DFT results

crystal, case, functional, remark, most stable defect charge state with the Fermi energy at the amorphous In3GaZn2O8 valence-band edge [e], stable charge q with the Fermi energy at the amorphous In3GaZn2O8 conduction-band edge [e]
Al substituting for In near the a-HfO2/a-In3GaZn2O8 interface, 1.5 Å into the a-In3GaZn2O8 from interface 1, HSE, one site in one model; shallow levels aren't counted; includes a wider rearrangement of the stack, 2, 0.00